Calculations on Br8Li6Pd [Immm, orthorhombic] with r²SCAN yield a calculated band-gap energy of 1.1 eV.
Calculations on AuI4Li [P21/m, monoclinic] with r2SCAN+D4 yield an enthalpy of formation of -0.4 eV/atom.
Calculations on AsEuLi [P-62m, hexagonal] with GGA-PBE yield a V/N of 22 A^3/atom.
Calculations on Bi2IrRhTi2 [I-42d, tetragonal] with r2SCAN+D4 yield a V/N of 20 A^3/atom.
Calculations on CeGaSb2 [C2221, orthorhombic] with GGA-PBE yield a V/N of 27 A^3/atom.
With r2SCAN+rVV10 with independent particles and HSE06's gap, at 589 nm, we obtain for Ag2BKS3 [P2/c, monoclinic] (gap: HSE06, wavelength: 589, thickness: 500) a refractive index at 589 nm (for photon energies below the direct gap) of 2.45 and a Δn at 589 nm (for hν < direct Eg) of 0.203.
With r²SCAN, we obtain for Ge4Pt4Y3 [Immm, orthorhombic] a calculated band-gap energy of 0.0 eV.
With GGA-PBE, we obtain for CrF6Mg [R-3, rhombohedral] a magnetic moment per atom of 0.2 Bohr magnetons per atom.
With r²SCAN, we obtain for Fe2O5Ra2 [I4/mmm, tetragonal] a density ρ of 7.83 g/cm3 and a cohesive energy of the solid of 5.10 eV/atom.
Calculations on Cl6Cr2Cs [Fd-3m, cubic] with GGA-PBE yield an energy by which FM order is favored over the best competing order of 22 meV per magnetic atom.
With r2SCAN+U, we obtain for lanthanum cobaltite [Pnma, orthorhombic] a density ρ of 7.05 g/cm3, a decomposition energy ΔEd (compound minus competing phases) of 8 meV per atom and a total density of states (TDOS) at EF of 0.02 per eV per atom. Experimentally, LaCoO3 (R-3c) has a density of 7280 kg/m³ (298 K, theoretical density from lattice constants).
With HSE, we obtain for CaO2Pt [C2/m, monoclinic] a calculated band-gap energy of 3.2 eV.